First-principles data

DFT (r2SCAN) run on Hg7Se2Te5 (space group Cm) finished: heat of formation = -0.20 eV per atom
DFT (PBE) run on NaAgClBr(11-20) slab (space group R3m), film thickness 6.2 Å finished: surface energy σ = 0.20 J m⁻²
DFT (LDA) run on SnGe10Si (space group Pm), neutral Ge vacancy (site 10 of 10), 24-site supercell, all Δμ = 0 relative to the elemental phases finished: E_f = 1.91 eV
hybrid DFT (HSE06) run on TiGe2O6(001) slab (space group C2), film thickness 17.6 Å finished: ionization energy = 9.36 eV
DFT (PBE) run on Sn4GeSeTe4 (space group Cm), neutral antisite Se on the Sn sublattice (site 3 of 4), 30-site supercell, all Δμ = 0 relative to the elemental phases (remark: doubtful: it includes the strain energy of another functional's geometry) finished: E_f = 1.29 eV
rev-vdW-DF2 run on FeOCl (space group P2/c), Fe-site Sn, on 1 of 12 sublattice sites finished: ΔE_sub = -0.78 eV
DFT (PBEsol) run on VReB4 (space group P-6m2), (11-20) surface, 8.6 Å film finished: theoretical bandgap energy = 0.00 eV
DFT (PBEsol) run on barium strontium platinum antimonide (Ba2SrPt3Sb3) (space group R32) finished: density of electronic states g(E) within roughly 0.2 eV on either side of the Fermi level = 0.571 states/eV per atom